r²SCAN+rVV10 run on freestanding Hf₀.₅Zr₀.₅O₂ membrane with (101) faces and 8 cation layers, derived from the polar oIII polymorph (Pca2_1), polar axis c, Hf and Zr in alternate planes, 1×2 cell, with 3 × (OH⁻ added on the positive face and H⁺ added on the negative face) per 74 Å² cell (remark: not checked against measurements; includes the effect of the field from its faces' net charge) finished: excess normal force per unit width per face along the 5.04 Å cell edge (positive in tension) = 1.08 N/m, half the slab's total excess 2D stress perpendicular to the 5.04 Å lattice vector (tensile positive) = 5.91 N/m, absolute off-diagonal in-plane component of the excess stress tensor per face, with one axis along the 5.04 Å cell edge = 1.34 N/m